Calculated properties

Al₃As₂N (space group Cmc2₁, #36)
functional: PET-OMAD-S (machine-learned potential)
polycrystalline transverse sound velocity: 3.527 km/s
ΘD (elastic): 450.5 K